DFT results

formula	case	functional	remark	result
(2×2)-O_hcp/Ru(0001) at θ_O = 0.25	surface Ru atom (bonded to H and 9 Ru, and to Al of the adsorbate; 1.2 Å below the adsorbate-free surface's top heavy atom; one of 2 alike) beside reacted AlH3(NMe3) (split into C3H11AlN (on O and Ru) and H (on Ru)), coverage 0.99 per nm²	r2SCAN ΔSCF on r2SCAN+rVV10 geometries	its lab check passed, but had no case like this; other products may be lower	Ru 3d5/2 binding energy (referenced to the Fermi level, calibrated to one measured line) 279.71 eV; ΔBE(Ru 3d5/2) vs. the substrate peak -0.28 eV; initial-state contribution to the Ru 3d5/2 core-level shift relative to the substrate peak -0.36 eV; final-state contribution to the Ru 3d5/2 core-level shift relative to the substrate peak 0.08 eV
clean (110) surface of RuAl	surface Ru atom (bonded to 6 Al and 4 Ru, and to 2 C of the adsorbate; 0.2 Å above the adsorbate-free surface's top heavy atom) beside reacted tricarbonyl(2,3-dimethylbutadiene)ruthenium (split into C8H10O2Ru (on Al and Ru) and CO (on Ru)), coverage 1.00 per nm²	r2SCAN ΔSCF on r2SCAN+rVV10 geometries	its lab check passed, but had no case like this; its calibration, in a metal, may not carry over; other products may be lower	Ru 3d5/2 binding energy (referenced to the Fermi level, calibrated to one measured line) 279.38 eV